Simulation summary

SiH$_2$I adsorbed on the Si-terminated Mo$_3$Si(110) surface pre-covered by 8.9 Cl nm⁻², cell cross-section 1.35 nm^2 | optB88-vdW//rev-vdW-DF2 (remark: the same calculation in rev-vdW-DF2 missed its lab check on clean surfaces; the layer rearranges into a higher form than its reference, and a lower one may exist; an adsorbed state may be short-lived) | change in adsorption energy relative to the clean surface (positive = weaker binding) 1.82 eV
CuAu-I ordered InGaAs2 (P-4m2), As on Ga's site, net spin 1 μB at charge +1 and 0 μB at charge 0 | hybrid DFT (HSE06) | mass-weighted lattice relaxation ΔQ between the +1 and 0 charge states 2.16 amu^½ Å | largest atomic displacement between the +1 and 0 charge states 0.09 Å
Al(N(CH3)2)3 adsorbed on Al-terminated D023-ZrAl3(110) | detailed balance with unit sticking on rev-vdW-DF2 (remark: this method missed its lab check on binding energies) | log10(k$_d$/s⁻¹) for desorption at 200 °C -10.4 | log10(k$_d$/s⁻¹) for desorption at 300 °C -5.2 | log10(k$_d$/s⁻¹) for desorption at 400 °C -1.5
Ge (Fd-3m) doped with 1.56 at.% substitutional Be (6.8×10²⁰ cm⁻³), non-SOC calculation, ordered array of neutral impurities, host at its undoped r2SCAN lattice constants, conduction band edge defined at L | DFT (r2SCAN) (remark: not checked against measurements) | depth of the Fermi level below the VBM (pristine host, same hole density, compensating jellium) 0.491 eV
cubic CoSi$_2$ (Fm$\bar{3}$m), random distribution of Co on the Si sublattice, defect site fraction 2.9/100 overall, 4% on Si sites, spin-polarized with FM initial guess | r2SCAN on PBEsol geometries (remark: this functional tends to overestimate metals' moments) | average magnitude of the atomic magnetic moments 0.08 μB | max. abs. site magnetic moment 1.72 μB
a perfect crystal of fcc Cu, pulled normal to (551) at 0 K with the lateral lattice held and no shear, in its smallest cell, which allows no slip, tension positive | RPBE | σ$_n$ at ε = 18% 15.5 GPa | σ$_n$ at ε = 21% 16.1 GPa | σ$_n$ at ε = 24% 16.5 GPa | σ$_n$ at ε = 27% 16.6 GPa | σ$_n$ at ε = 30% 16.6 GPa | σ$_n$ at ε = 30.75% 16.6 GPa
3C-SiC, Pt substitutional on Si (PtSi), 3C polytype, charge -1, spin 3/2, about Td symmetry, nucleus: C with 4 Si at 1.88 to 1.89 Å, 3.62 Å from the atom with the most spin, mean of 12 alike | PBEsol on HSE06 geometries | A$_{iso}$(¹³C) 2.00 MHz | anisotropic ¹³C HFC A$_{aniso}$ (A∥ = A$_{iso}$ + 2A_aniso) 0.10 MHz | net unpaired spin inside the atomic Voronoi polyhedron 0.009 electrons
clean alpha-Al$_2$O$_3$ (0001), band of the antisymmetric C-H stretch of CH3 bonded to N (the lower in wavenumber of 2 such; 2 modes per cell) at the reacting site after the step SiMe2(NMe2)2 → SiMe2(NMe2)* + NMe2*, supercell cross-section 1.4 nm² | DFT (PBEsol) (remark: not checked against measurements; other bonds also changed, which the equation doesn't show; the product may have lower forms; rough, from few k-points) | IR intensity per cell summed over both in-plane directions 29 km/mol